Computed values

formula & system & method & remark & E(+1/0) − E$_{V}$, with E$_{V}$ of amorphous Al$_{2}$SiO$_{5}$ [eV] & E$_{c}$ − E(+1/0), amorphous Al$_{2}$SiO$_{5}$ [eV] \\
\hline
N on O's site near the interface of Al2SiO5 on GaN(0001) & 0.8 Å into the amorphous Al2SiO5 from interface 1, the Ga face, (0001), of GaN against Al2SiO5, at a site bonded to 2 Al + 1 Ga & HSE06 & one site in one model; a metastable level; not converged with the cell's size; this method missed its lab check & 1.58 & 4.14 \\